Simulation summary

LAK + Landauer transport gives Ag solute at the Σ5 (310)[001] STGB in bcc W (substitutional at W site, 6.3 solute atoms/nm²) (remark: the same calculation in r2SCAN missed its lab check on pure metals' clean boundaries; the solute changed the boundary's structure; may not be converged) a specific resistance added to the clean boundary's of 1.16 fΩ m², a specific resistance of 2.45 fΩ m², a mean electron reflection probability of 65.2 % and a Landauer conductance per area of 0.2663 ×10¹⁵ S/m².
PBEsol + Landauer transport predicts that Cl at the symmetric (10-13)[1-210] tilt GB in Ru (hcp) (substitutional at Ru site, 1.5 solute atoms/nm²) (remark: the same calculation in r2SCAN missed its lab check on pure metals' clean boundaries; may not be converged) has a specific resistance added to the clean boundary's of 0.101 fΩ m², a specific resistance of 0.421 fΩ m², a mean electron reflection probability of 42.5 % and a Landauer conductance per area of 1.009 ×10¹⁵ S/m².
PBEsol + spin-orbit coupling + Landauer transport predicts that the boron-containing Σ = 5 (001) twist boundary in face-centred cubic Ir (interstitial solute, 2.71×10¹⁴ atoms/cm²) (remark: the same calculation in r2SCAN missed its lab check on pure metals' clean boundaries; may not be converged) has a specific resistance added to the clean boundary's of 0.029 fΩ m², a specific resistance of 0.641 fΩ m², a mean electron reflection probability of 55.2 % and a Landauer conductance per area of 0.8614 ×10¹⁵ S/m².
r2SCAN + Landauer transport predicts that Sn substituting for Si at the (113) twin boundary in C54 TiSi2 (1.4 solute atoms per nm², with a the shortest axis and c the longest) (remark: this method missed its lab check on pure metals' clean boundaries; may not be converged) has a specific resistance added to the clean boundary's of 0.090 fΩ m², a specific resistance of 1.76 fΩ m², a mean electron reflection probability of 51.4 % and a Landauer conductance per area of 0.2920 ×10¹⁵ S/m².
PBEsol + Landauer transport gives Cl at the Σ3 (111)[1-10] symmetric tilt grain boundary (coherent twin) in fcc Rh (substituting for Rh, 1.33 solute atoms per nm²) (remark: the same calculation in r2SCAN missed its lab check on pure metals' clean boundaries; may not be converged) a specific resistance added to the clean boundary's of 0.0801 fΩ m², a specific resistance of 0.158 fΩ m², a mean electron reflection probability of 25.8 % and a Landauer conductance per area of 1.632 ×10¹⁵ S/m².
PBEsol + Landauer transport gives Zn at the Σ5 (001) twist grain boundary in bcc Mo (substituting for Mo, 2.01 solute atoms per nm²) (remark: the same calculation in r2SCAN missed its lab check on pure metals' clean boundaries; may not be converged) a specific resistance added to the clean boundary's of 0.040 fΩ m², a specific resistance of 1.11 fΩ m², a mean electron reflection probability of 58.6 % and a Landauer conductance per area of 0.5277 ×10¹⁵ S/m².
PBEsol + Landauer transport predicts that ruthenium at the Σ13 (431) symmetric tilt boundary about the [-111] axis in fcc copper (substitutional at Cu site, 1.02 solute atoms/nm²) (remark: the same calculation in r2SCAN missed its lab check on pure metals' clean boundaries; what a magnetic solute adds depends strongly on the functional; the functionals differ on the solute's moment; may not be converged; its magnetic state is unsure) has a specific resistance added to the clean boundary's of 0.162 fΩ m², a specific resistance of 0.303 fΩ m², a mean electron reflection probability of 26.0 % and a Landauer conductance per area of 0.8572 ×10¹⁵ S/m².
r2SCAN + Landauer transport gives Co substituting for Ni at the Σ5 (210)[001] symmetric tilt grain boundary in CsCl-type NiAl (5.45 solute atoms per nm²) (remark: this method missed its lab check on pure metals' clean boundaries; the solute hardly binds there; the solute's site lies off the boundary plane; what a magnetic solute adds depends strongly on the functional; the functionals differ on the solute's moment; may not be converged) a specific resistance added to the clean boundary's of 0.35 fΩ m², a specific resistance of 1.17 fΩ m², a mean electron reflection probability of 54.3 % and a Landauer conductance per area of 0.4649 ×10¹⁵ S/m².